Calculated properties

RPBE//rev-vdW-DF2 run on AlH3(N(CH3)3) adsorbed on Al/Ir-terminated IrAl(110) precovered with 9.8 F per nm², 1.02 nm² surface supercell (remark: the same calculation in rev-vdW-DF2 missed its lab check on clean surfaces; the surface itself rearranges; a bond is so stretched that an adsorbate may be little more than its pieces; the layer rearranges into a lower form than its reference; it may split as it lands; the layer has a lower arrangement that the search missed; the search may have missed a lower arrangement of the layer; may include a further rebuilding of the surface) finished: adsorption energy (negative values indicate binding) = -3.78 eV
BEEF-vdW on rev-vdW-DF2 geometries run on bare Cu(110), ordered monolayer of the carboxylic acid C7H6O2 (R-COOH → RCOO* + ½ H2, R = phenyl), 3.72 molecules per nm², 1 per cell (remark: this kind of calculation missed its lab check; such changes were mostly too negative; a thicker slab binds a little more weakly) finished: overlayer-induced change in work function ΔW = -0.34 eV